Calculated properties

Formula; Case; Method; Remark; Energy referenced to the polar Pca21 structure [meV per formula unit]
tetragonal (P42/nmc) Hf0.25Zr0.75O2 with Ga on 6.25% of the cation sites and compensating vacancies on 1.56% of the O sites; stress-free, one quasi-random Zr23Hf7Ga2O63 cell; HSE06 on r2SCAN+rVV10 geometries; the same calculation in r2SCAN+rVV10 missed its lab check; 7.7